Computed values

1. diamond cubic silicon [Fd-3m], Ga_Si–Sn_Si pair, charge 0, spin 1/2, about C3v symmetry, nucleus: Sn with 3 Si at 2.53 Å and 1 Ga at 2.66 Å, part of the defect and with the most spin: DD-PBE0 on HSE06 geometries (remark: probably depends on the cell's size) spin density integrated over the atom's Voronoi cell 0.149 electrons